DFT results

When a Ga atom (neighbours O at 1.84, 1.86, 1.90 and 1.92 Å; nearest metal In at 3.04 Å; 5.0 Å from the defect) at an O vacancy (charge +1; the missing O was bonded to 1 In, 1 Ga and 1 Zn; nearest metals In at 2.3 Å, Zn at 2.3 Å, Ga at 2.6 Å, Zn at 3.2 Å and Zn at 3.4 Å) in amorphous InGaZnO<sub>4</sub> with a low mass density of 5.53 g cm⁻³ is calculated with HSE06 on r²SCAN geometries (remark: not checked against measurements; a learned potential made the glass; it may ionize in a larger cell; this method's Ga and In couplings were 30 to 70% too small in two measured radicals; the isotropic part lacks core polarization), the ⁶⁹Ga isotropic hyperfine coupling constant is 71.1 MHz, the smallest-magnitude ⁶⁹Ga A-tensor principal value is 69.2 MHz, the ⁶⁹Ga HFC tensor principal value of intermediate magnitude is 69.5 MHz and the largest-magnitude ⁶⁹Ga A-tensor principal component is 74.5 MHz.